First-principles data

Task: estimate the r²SCAN+rVV10 result for a surface O atom (bonded to Si, and to W of the adsorbate; 0.1 Å above the adsorbate-free surface's top heavy atom) beside the adsorbed product of the step O-H* + WF6 → O-WF5* + HF on α-cristobalite SiO2(101) with 4.9 single silanols per nm² (coverage 0.61 per nm²) (remark: the product may have lower forms).
Answer: d(O–Si) 1.65 angstrom and distance from surface O to the bonded W atom of the adsorbate 1.83 angstrom